compound	case	theory	remark	result
bare Ru(0001)	reaction Hf(OtBu)4 → Hf(OtBu)3* + OtBu* (Hf(OtBu)4 = tetrakis(tert-butoxo)hafnium) at a full inhibitor layer of butanal (bound by butanal → C4H7O* + ½ H2; 3.8 per nm²), less one molecule per cell,, 1.57 nm² cell, gas at 10 Pa	transition-state theory on r²SCAN+rVV10	not checked against measurements; an unconfirmed saddle; the inhibitors move aside, over an unknown barrier; the product can fall back, so it assumes a further step that takes 1 s; with estimated vibrations	log₁₀ of the net reaction rate per surface site (s⁻¹) at 150 °C, side reactions ignored -15.3; log₁₀ of the net reaction rate per surface site (s⁻¹) at 250 °C, side reactions ignored -13.5; log₁₀ of the net reaction rate per surface site (s⁻¹) at 350 °C, side reactions ignored -13.7
amorphous Al2O3 surface bearing 7.2 OH groups per nm²	reaction O-H* + HfCl4 → O-HfCl3* + HCl at a full inhibitor layer of butylphosphonic acid (bound by BuPO3H2 + OH* → PC4H10O3* + H2O; 5.4 per nm²), less one molecule per cell,, 10 Pa gas pressure, 1.11 nm² cell	transition-state theory on rev-vdW-DF2//r²SCAN+rVV10	not checked against measurements; from a constrained structure, not a true saddle; one patch of a glass that a learned potential made; the products lie above the transition state; the reference layer relaxed to a lower form; the slab has a lower form; the top may be a constrained point on the way into the layer; with estimated vibrations	log₁₀ of the net reaction rate per surface site (s⁻¹) at 150 °C, side reactions ignored -3.6; log₁₀ of the net reaction rate per surface site (s⁻¹) at 250 °C, side reactions ignored -2.6; log₁₀ of the net reaction rate per surface site (s⁻¹) at 350 °C, side reactions ignored -2.0
β-Si3N4(0001) with 6.0 × 10¹⁴ cm⁻² OH and 6.0 × 10¹⁴ cm⁻² NH	reaction BuSH → SBu* + H* (by S-H scission, opening one of the surface's Si-N bonds; BuSH = butanethiol), 10 Pa gas pressure, 1.50 nm² cell	transition-state theory on ωB97M-V//r²SCAN+rVV10	r2SCAN+rVV10 missed its lab check on sticking probabilities; a higher saddle may lie on the way; a lower path may exist; the product can fall back, so it assumes a further step that takes 1 s; the slab has a lower form; with estimated vibrations	log₁₀ of the net reaction rate per surface site (s⁻¹) at 150 °C, side reactions ignored -27.5; log₁₀ of the net reaction rate per surface site (s⁻¹) at 250 °C, side reactions ignored -25.1; log₁₀ of the net reaction rate per surface site (s⁻¹) at 350 °C, side reactions ignored -23.4; log₁₀ of the net reaction rate per surface site (s⁻¹) at 450 °C, side reactions ignored -22.2
amorphous SiO2 surface bearing 4.1 OH groups per nm²	reaction O-H* + Ru(dmpd)2 → O-Ru(dmpd)* + Hdmpd (Ru(dmpd)2 = bis(2,4-dimethylpentadienyl)ruthenium), 10 Pa gas pressure, 1.45 nm² cell	transition-state theory on r²SCAN+rVV10	this method missed its lab check on sticking probabilities; a higher saddle may lie on the way; a lower path may exist; one patch of a glass that a learned potential made; the saddle may be that of another motion; the slab has a lower form	log₁₀ of the net reaction rate per surface site (s⁻¹) at 150 °C, side reactions ignored -5.6; log₁₀ of the net reaction rate per surface site (s⁻¹) at 250 °C, side reactions ignored -3.7; log₁₀ of the net reaction rate per surface site (s⁻¹) at 350 °C, side reactions ignored -3.2; log₁₀ of the net reaction rate per surface site (s⁻¹) at 450 °C, side reactions ignored -2.9
bare Cu(111)	reaction AlEt3 → AlEt2* + Et* (AlEt3 = triethylaluminium), 0.88 nm² cell, gas at 10 Pa	transition-state theory on rev-vdW-DF2//r²SCAN+rVV10	this method missed its lab check on sticking probabilities; crowded by its periodic images; the product can fall back, so it assumes a further step that takes 1 s	log₁₀ of the net reaction rate per surface site (s⁻¹) at 150 °C, side reactions ignored -1.9; log₁₀ of the net reaction rate per surface site (s⁻¹) at 250 °C, side reactions ignored -4.1; log₁₀ of the net reaction rate per surface site (s⁻¹) at 350 °C, side reactions ignored -5.6; log₁₀ of the net reaction rate per surface site (s⁻¹) at 450 °C, side reactions ignored -6.6
bare W(110)	reaction Hf(NEtMe)4 → C12H31HfN4* + H* (by C-H scission; Hf(NEtMe)4 = tetrakis(ethylmethylamido)hafnium) at a full inhibitor layer of butanal (bound by butanal → C4H7O* + ½ H2; 4.0 per nm²), 1.48 nm² cell, gas at 10 Pa	transition-state theory on optB88-vdW//r²SCAN+rVV10	not checked against measurements; an unconfirmed saddle; assumes that the H is carried off; with estimated vibrations	log₁₀ of the net reaction rate per surface site (s⁻¹) at 150 °C, side reactions ignored -20.0; log₁₀ of the net reaction rate per surface site (s⁻¹) at 250 °C, side reactions ignored -17.6; log₁₀ of the net reaction rate per surface site (s⁻¹) at 350 °C, side reactions ignored -15.9
amorphous HfO2 surface bearing 6.7 OH groups per nm²	reaction O-H* + Hf(MeCp)2Me2 → O-Hf(MeCp)Me2* + MeCpH (Hf(MeCp)2Me2 = dimethylbis(methylcyclopentadienyl)hafnium) at a full inhibitor layer of aniline (bound by aniline + OH* → C6H6N* + H2O; 4.2 per nm²), 10 Pa gas pressure, 1.19 nm² cell	transition-state theory on optB88-vdW//r²SCAN+rVV10	not checked against measurements; crowded by its periodic images; from a constrained structure, not a true saddle; one patch of a glass that a learned potential made; the final products' energy is unknown; with estimated vibrations	log₁₀ of the net reaction rate per surface site (s⁻¹) at 150 °C, side reactions ignored -70.0; log₁₀ of the net reaction rate per surface site (s⁻¹) at 250 °C, side reactions ignored -57.1; log₁₀ of the net reaction rate per surface site (s⁻¹) at 350 °C, side reactions ignored -48.4
bare TiN(100) surface	reaction RuO4 → RuO3* + O* at a full inhibitor layer of HCOOH (bound by HCOOH → CHO2* + ½ H2; 5.6 per nm²), less one molecule per cell,, 10 Pa gas pressure, 1.78 nm² cell	transition-state theory on rev-vdW-DF2//r²SCAN+rVV10	not checked against measurements; the product can fall back, so it assumes a further step that takes 1 s; with estimated vibrations	log₁₀ of the net reaction rate per surface site (s⁻¹) at 150 °C, side reactions ignored -5.1; log₁₀ of the net reaction rate per surface site (s⁻¹) at 250 °C, side reactions ignored -4.0; log₁₀ of the net reaction rate per surface site (s⁻¹) at 350 °C, side reactions ignored -3.2